Simulation summary

[AM05] ordered Y2Ru3Si0.5Ge4.5 (#2), pair in the close arrangement (remark: doubtful: it includes the strain energy of another functional's geometry): interaction energy of the pair (negative for attraction) = -0.011 eV
[r²SCAN] wolframite-type NiMoO4 (P2/c), Rh substituting for Ni, 1 in 4 (remark: not the ground state): substitution energy = 1.5 eV
[HISS] CdO6Zn5 (#12), neutral point defect Va_{O} (next to 6 Zn), 24 atoms per supercell: calculated widest gap near the Fermi level = 1.744 eV, calculated gap between filled and empty levels = 1.744 eV
[rev-vdW-DF2] AsPd5Pt (#123), neutral point defect Va_{Pd} (11-fold site), 28 atoms per supercell: density of states within about 0.4 eV of the Fermi level = 0.862 states/eV per atom
[r²SCAN+rVV10] AlCu6Zn5 (#65): volume = 12 Å³ per atom
[r²SCAN] Ga3Rh2RuSc3 (#189), neutral point defect Ga_{Rh}, 27 atoms per supercell: density of states within about 0.4 eV of the Fermi level = 0.622 states/eV per atom
[r²SCAN] Au3V (#129), (110) slab, t_film = 8.8 Å (remark: doubtful: the cell isn't fully relaxed): net moment = 0.4 μB per atom
[r²SCAN] ordered CaHf1.5Zr0.5Ir2 (#21): density = 11.13 g/cm³, mean distance to the nearest neighbour = 2.783 Å, lattice constant a = 6.299 Å, lattice constant b = 11.10 Å, lattice constant c = 6.301 Å, mean distance from Hf to its 4 nearest neighbours = 2.670 Å